First-principles data

Formula  System  Theory  Remark  Log10 of the equilibrium fractional coverage by the intact molecule, ignoring reactions (250 °C)
a-SiO2 with an OH site density of 4.1 sites/nm²  bis(ethylcyclopentadienyl)ruthenium adsorbed on a full inhibitor layer of butylphosphonic acid (bound by BuPO3H2 + OH* → PC4H10O3* + H2O; 3.4 per nm²), supercell area 1.45 nm², p_gas = 10 Pa  transition-state theory on ωB97M-V//r²SCAN+rVV10  not checked against measurements; one patch of a glass that a learned potential made; the slab has a lower form; with estimated vibrations  -6.9